DFT results

[r2SCAN] hexagonal Y10In3Sn3(10-11) surface [P-62m], a half layer of YIn termination above Y: E_surf = 1.19 J m⁻²
[r2SCAN] full-Heusler Co2HfGa(1 1 1) surface, a half layer of Hf termination above Co: E_surf = 2.65 J m⁻²
[r2SCAN] stannite Cu2ZnGeS4 [I-42m], (001) surface, ending in half a plane of Cu over 2 S: E_surf = 0.49 J m⁻²
[r2SCAN] HoMn2Ge2 [I4/mmm], (101) surface, ending in Ge over Mn: E_surf = 1.40 J m⁻²